DFT results

At the EV93 level, ordered CuIn0.5Ga0.5O2 [C2/m] (remark: doubtful) shows a m_h* (harmonic average over directions) of 2.989 m_e.